DFT results

Within DFT (r2SCAN), SnCuSi2O6 (space group C2/c) is found to have an energy of formation of -2.2 eV/atom. Within HSE03, Sr2TiZrO6 (space group P4/mmm, no. 123) is found to have a calculated band gap of 3.6 eV.